Calculated properties

Q: What does transition-state theory on rev-vdW-DF2//r²SCAN+rVV10 give for the etch step (*O)SiF3 + H2O(g) → *OH + SiF3(OH)(g) (H2O breaking the last Si-O back bond; once the site has reacted with 2 HF) on α-cristobalite SiO2(101) with a single-silanol density of 4.9 × 10^14 cm⁻² (1.63 nm² cell) (remark: r2SCAN+rVV10 missed its lab check on barriers)?
A: The log10 of the rate of crossing the barrier in s⁻¹ (from the gas at 1 Torr, per free site, 25 °C) is -9.2, the log10 of the rate of crossing the barrier in s⁻¹ (from the gas at 1 Torr, per free site, 250 °C) is -4.6, the log10 of the rate of crossing the barrier in s⁻¹ (from the gas at 1 Torr, per free site, 600 °C) is -2.0, the log10 of the rate constant of crossing the barrier in s⁻¹ (from the adsorbed state, 25 °C) is -7.8, the log10 of the rate constant of crossing the barrier in s⁻¹ (from the adsorbed state, 250 °C) is 0.9 and the log10 of the rate constant of crossing the barrier in s⁻¹ (from the adsorbed state, 600 °C) is 5.6.

Task: estimate the transition-state theory on HSE06-D3(BJ)//r²SCAN+rVV10 result for the reaction Si2H6(g) → SiH3* + SiH3* (dissociative adsorption) at the two atoms of one dimer (bare Si and bare Si) on otherwise Br-saturated Si(001)(2×1) (2.36 nm² cell) (remark: r2SCAN+rVV10 missed its lab check on barriers).
Answer: log10 of the rate of crossing the barrier in s⁻¹ (from the gas at 1 Torr, per free site, 400 °C) 1.2, log10 of the rate of crossing the barrier in s⁻¹ (from the gas at 1 Torr, per free site, 600 °C) 1.2, log10 of the rate of crossing the barrier in s⁻¹ (from the gas at 1 Torr, per free site, 800 °C) 1.3, log10 of the rate of crossing the barrier in s⁻¹ (from the gas at 1 Torr, per free site, 1000 °C) 1.4, log10 of the rate constant of crossing the barrier in s⁻¹ (from the adsorbed state, 400 °C) 6.9 and log10 of the rate constant of crossing the barrier in s⁻¹ (from the adsorbed state, 600 °C) 8.1